Calculated properties

PBEsol gives copper dialuminide (CuAl$_2$) (P2/m) a λ$_{ep}$ of 0.373 and a conduction-electron mean free path at 300 K of 13.82 nm.

PBEsol predicts that RhV (Cmmm) has a λ$_{ep}$ of 0.307 and a conduction-electron mean free path at 300 K of 6.771 nm.

PBEsol predicts that tellurium (Te) (Pm$\bar{3}$m) (under an applied pressure of 3 GPa) (remark: doubtful) has a λ$_{ep}$ of 0.781 and a conduction-electron mean free path at 300 K of 7.261 nm.

PBEsol gives Cu$_2$STe (P$\bar{4}$m2) (+0.8% isotropic strain within the (100) plane) a λ$_{ep}$ of 0.528 and a conduction-electron mean free path at 300 K of 5.970 nm.

PBEsol gives PdNiSi2 (Pmc21) a λ$_{ep}$ of 0.285 and a conduction-electron mean free path at 300 K of 10.89 nm.

r2SCAN gives Ba2P (Fm-3m) (remark: doubtful: two programs disagree under PBEsol) a λ$_{ep}$ of 0.324.

r2SCAN gives MoTa$_3$ (Cmcm) (lattice fixed to that of V$_3$Mo) a λ$_{ep}$ of 0.567 and a conduction-electron mean free path at 300 K of 8.138 nm.

PBEsol gives WTa (Cmm2) a λ$_{ep}$ of 0.400 and a conduction-electron mean free path at 300 K of 9.820 nm.

PBEsol predicts that AlB2-type titanium diboride has a λ$_{ep}$ of 0.116 and a conduction-electron mean free path at 300 K of 40.65 nm.

PBEsol predicts that full-Heusler AlRu$_2$Ti has a λ$_{ep}$ of 0.495 and a conduction-electron mean free path at 300 K of 4.107 nm.

r2SCAN gives TiZrSi$_2$ (Pmc2$_1$) a λ$_{ep}$ of 0.141 and a conduction-electron mean free path at 300 K of 14.63 nm.

r2SCAN gives MoGe (Cmcm) a λ$_{ep}$ of 0.394 and a conduction-electron mean free path at 300 K of 5.347 nm.

PBEsol gives fcc copper (+1% isotropic strain within the (110) plane) a λ$_{ep}$ of 0.123 and a conduction-electron mean free path at 300 K of 39.90 nm. Measurements on unstrained Cu (Fm-3m) find an electron–phonon coupling constant of 0.08 (femtosecond pump-probe reflectivity).

r2SCAN predicts that InZnLaCa (F$\bar{4}$3m) has a λ$_{ep}$ of 0.287 and a conduction-electron mean free path at 300 K of 8.983 nm.

r2SCAN gives GaY$_3$N (Pm$\bar{3}$m) a λ$_{ep}$ of 0.242 and a conduction-electron mean free path at 300 K of 8.652 nm.

r2SCAN gives Ca2Al3 (Fdd2) a λ$_{ep}$ of 0.377 and a conduction-electron mean free path at 300 K of 5.050 nm.